* alpha-molybdenum monoboride(110), 5.5 Å film: GGA-PBEsol surface energy 3.17 J/m2
* ZrTiN2(11-20) (No. 187), 7.6 Å film: GGA-PBEsol work function 3.65 eV
* Sc2Ge2S5 (P-3m1): vdW-DF-cx volume 20.6 Å³/atom
* YSc4Al3N8 (No. 6): GGA-PBEsol mean electron effective mass 0.28 m_e
* Sn4GeSi7 (No. 6): GGA-PBEsol lattice constant a 7.131 Å, lattice constant b 4.125 Å, lattice constant c 10.01 Å
* HfReSi (P-62m): GGA-PBEsol density of states within about 0.4 eV of the Fermi level 0.293 states/eV per atom
* CdHgS2 (No. 8), neutral Hg_i, under -2.4% of biaxial strain in the (10-10) plane, 32-atom cell, from the pure elements: rev-vdW-DF2 (remark: doubtful: it includes the strain energy of another functional's geometry) formation energy 2.08 eV
* CoAl2(11-20) (No. 164), 5.5 Å film: GGA-PBEsol mean distance to the nearest neighbour 2.364 Å, distance between the film's outermost nuclei 4.272 Å, shortest distance between two atoms 2.314 Å